Computed values

- zinc blende aluminium phosphide: HSE06@PBE computed lowest direct band-gap energy E_dir 4.158 eV [expt.: smallest direct gap 3.63 eV (zincblende, at zone centre, extrapolated to 0 K)]
- 3C-SiC (F-43m): GFN1-xTB (tight binding) relative energy E_rel vs. the P63mc (form 1) polymorph -14.24 meV/atom
- Sc3PbSe4 (No. 221): PET-OMAD-S (machine-learned potential) shear sound speed (polycrystalline) 2.219 km/s, Debye temperature (elastic) 264.0 K
- MgZnSe2 (No. 166): HSE06@PBE computed band gap Eg 1.2 eV